First-principles data

cubic La5Ru3Al2(211) surface [#199], outermost layer 2 La, subsurface La
functional: DFT (r2SCAN)
WF: 2.67 eV

hexagonal SrPd3Al2(10-10) surface [#191], outermost layer a half-occupied layer of SrPd, subsurface Al
functional: DFT (r2SCAN)
WF: 2.66 eV

fct CoPt(100) surface, outermost layer a half-occupied layer of Co, subsurface Pt
functional: DFT (r2SCAN)
WF: 4.67 eV

tetragonal Au2PdIn(100) surface [#123], outermost layer AuPd, subsurface AuIn
functional: DFT (r2SCAN)
WF: 4.83 eV

orthorhombic Mo2B3(131) surface [#63], outermost layer B, subsurface MoB, B and Mo
functional: DFT (r2SCAN)
WF: 4.83 eV

rhombohedral MoAl5(10-11) surface [#167], outermost layer Al, subsurface Al, Al, Al and Mo
functional: DFT (r2SCAN)
WF: 4.10 eV

hexagonal Laves phase TaCr2(10-11) surface, outermost layer a half-occupied layer of Cr, subsurface 2 Cr
functional: DFT (r2SCAN)
WF: 4.22 eV

Sr6TaO8 [Fm-3m], (100) surface, ending in O over Sr4O2
functional: DFT (r2SCAN)
WF: 2.76 eV

tetragonal LaFeRhGe2(103) surface [#119], outermost layer Fe, subsurface Ge
functional: DFT (r2SCAN)
WF: 3.84 eV

B2 ScAg(100) surface, outermost layer Ag, subsurface Sc
functional: DFT (r2SCAN)
WF: 4.10 eV

MnPd7P2 [I4/mmm], (101) surface, ending in Pd over Mn
functional: DFT (r2SCAN)
WF: 4.30 eV

orthorhombic SrMg2Ir(001) surface [#63], outermost layer Mg, subsurface SrIr
functional: DFT (r2SCAN)
WF: 3.42 eV

cubic Ni2FeGa(100) surface [#225], outermost layer 2 Ni, subsurface FeGa
functional: DFT (r2SCAN)
WF: 4.60 eV

cubic TmBe13(100) surface [#226], outermost layer a half-occupied layer of Tm, subsurface 2 Be
functional: DFT (r2SCAN)
WF: 3.61 eV

SrIrPtSn2 [P4/nmm], (101) surface, ending in PtSn over IrSn
functional: DFT (r2SCAN)
WF: 4.62 eV

tetragonal Pt8Al21(110) surface [#88], outermost layer Al, subsurface Pt, Al, 2 Al (out of 3 Al) and Pt
functional: DFT (r2SCAN)
WF: 4.25 eV

tetragonal Zr2WSi2(201) surface [#127], outermost layer Si, subsurface Zr
functional: DFT (r2SCAN)
WF: 4.31 eV

monoclinic PdAuF4(010) surface [#15], outermost layer Pd, subsurface 2 F
functional: DFT (r2SCAN)
WF: 6.26 eV

LiEu4(CN2)3I3 [P63/mmc], (11-21) surface, ending in N over I
functional: DFT (r2SCAN)
WF: 2.96 eV

cubic SrPtGe(100) surface [#198], outermost layer Ge, subsurface Sr
functional: DFT (r2SCAN)
WF: 3.44 eV

ZnIn4Ga [I422], (101) surface, ending in In over Zn
functional: DFT (r2SCAN)
WF: 4.06 eV

tetragonal Er5Au2Bi(101) surface [#140], outermost layer a half-occupied layer of Er, subsurface Er and Au
functional: DFT (r2SCAN)
WF: 2.95 eV

BaPdAuIn2 [P4/nmm], (001) surface, ending in half a plane of Ba over In
functional: DFT (r2SCAN)
WF: 2.16 eV

Hf5Si4 [P41212], (001) surface, ending in Hf over Si
functional: DFT (r2SCAN)
WF: 4.20 eV